Computed values

α-cristobalite SiO2(101) with 4.9 single silanols per nm², band of the torsion of OH bonded to Si (one mode per cell) at the reacting site after the step O-H* + SiPh(OMe)3 → O-SiPh(OMe)2* + MeOH, 1.6 nm² cell by PBEsol (remark: not checked against measurements; another conformer than in r2SCAN+rVV10; the product may have lower forms; rough, from few k-points) -> IR intensity per cell summed over both in-plane directions 12 km/mol
H-saturated Si(100)-2×1 (two H per dimer, one on each Si), band of the symmetric C-H stretch of CH3 bonded to C (6 modes per cell) at the reacting site after the step Si-H* + Mo(NtBu)2(NMe2)2 → Si-Mo(NtBu)2(NMe2)* + HNMe2, computational cell 1.2 nm² in area by PBEsol (remark: not checked against measurements; the product may have lower forms; rough, from few k-points) -> IR intensity per cell summed over both in-plane directions 130 km/mol